Computed values

Mo(PF3)6(ads) → Mo(PF3)5(ads) + PF3(ads) on N-covered Mo(110), initial N coverage 4.6 atoms nm⁻² (1.75 nm² cell) was studied in r²SCAN+rVV10//rev-vdW-DF2 (remark: the same calculation in rev-vdW-DF2 missed its lab check on clean surfaces' barriers; the layer rearranges into a higher form than its reference, and a lower one may exist; the search may have missed a lower arrangement of the layer; only an estimate, as no saddle converged), where its intrinsic activation energy of the surface step, from the adsorbed reactant equals 2.00 eV and its apparent activation barrier, referenced to the gas-phase reactant equals 1.22 eV.
the conversion of adsorbed 1,3-cyclohexadiene into cyclo[CH2CHCHCHCHCH]* and H* on Ir(111) precovered with 2.9 PF3/nm² (1.03 nm² cell, chd: 1,3-cyclohexadiene) was studied in rev-vdW-DF2 (remark: this method missed its lab check on clean surfaces' barriers), where its intrinsic activation energy of the surface step, from the adsorbed reactant equals 0.58 eV and its transition-state energy relative to that on the clean surface, both referenced to the gas phase equals 0.36 eV.
Within optB88-vdW//rev-vdW-DF2, the reaction AlHCl* → AlCl* + H* on Al/Ru-terminated RuAl(110) (remark: the same calculation in rev-vdW-DF2 missed its lab check; the top lies below the separated reactants or products) is found to have an intrinsic activation energy of the surface step, from the adsorbed reactant of 0.04 eV.
the reaction HfCp(NH)Cl2* → HfCpNCl2* + H* on Hf/N-terminated HfN(100) was studied in optB88-vdW//rev-vdW-DF2 (remark: the same calculation in rev-vdW-DF2 missed its lab check; the barrier may be too low, as DFT didn't follow the whole path), where its intrinsic activation energy of the surface step, from the adsorbed reactant equals 1.47 eV.
the reaction Ru(acac)2(CO)2* → Ru(acac)2(CO)* + CO* on Ru(10-11) (acac: acetylacetonate) was studied in rev-vdW-DF2 (remark: this method missed its lab check), where its intrinsic activation energy of the surface step, from the adsorbed reactant equals 0.15 eV and its apparent activation barrier, referenced to the gas-phase reactant equals -4.42 eV.
Al(acac)(CH3)(a) → Al(CH3)(a) + acac(a) on rhodium (100) (acac: acetylacetonate) was studied in r²SCAN+rVV10//rev-vdW-DF2 (remark: the same calculation in rev-vdW-DF2 missed its lab check), where its intrinsic activation energy of the surface step, from the adsorbed reactant equals 1.24 eV.
the reaction Cu(P(CH3)3)(Cp)* → Cu(cyclo[CCHCHCHCH])(P(CH3)3)* + H* on Al/Cu-terminated θ-CuAl2(101) was studied in optB88-vdW//rev-vdW-DF2 (remark: the same calculation in rev-vdW-DF2 missed its lab check; a bond is so stretched that an adsorbate may be little more than its pieces), where its intrinsic activation energy of the surface step, from the adsorbed reactant equals 1.25 eV.
the reaction AlH(Cp)* → Al(Cp)* + H* on Al-terminated NiAl(100) was studied in rev-vdW-DF2 (remark: this method missed its lab check; an adsorbate's ring lies on the surface, and has nearly left its metal), where its intrinsic activation energy of the surface step, from the adsorbed reactant equals 0.64 eV.
the reaction AlCpCl2* → AlCpCl* + Cl* on Al/Rh-terminated RhAl(110) was studied in optB88-vdW//rev-vdW-DF2 (remark: the same calculation in rev-vdW-DF2 missed its lab check; an adsorbate's ring lies on the surface, and has nearly left its metal), where its intrinsic activation energy of the surface step, from the adsorbed reactant equals 0.26 eV.